| crystal | space group | functional | result |
|---|---|---|---|
| Ca2Mg15Ag2 | R-3m | DFT-r2SCAN | magnetization M 0.00 μ_B/atom |
| Lu2IrGe2 | C2/m | DFT-r2SCAN | ΔE_f -0.97 eV atom⁻¹ |
| Cs2TlMoF6 | Fm-3m | DFT-PBE | ΔE_f -2.42 eV atom⁻¹ |
| BiThTe | P4/nmm | r2SCAN+rVV10 | magnetization M 0.00 μ_B/atom |